Simulation summary

When a carbon interstitial defect (Cᵢ) in Si (charge -1, spin 1/2, about Cs symmetry, nucleus: Si with 4 Si at 2.32 to 2.36 Å, 3.68 Å from the atom with the most spin, mean of 2 alike) is calculated with r²SCAN on HSE06 geometries (remark: the isotropic part lacks core polarization), the ²⁹Si Fermi contact term is -22.0 MHz and the anisotropic ²⁹Si hyperfine constant b (A∥ = a + 2b) is -2.65 MHz.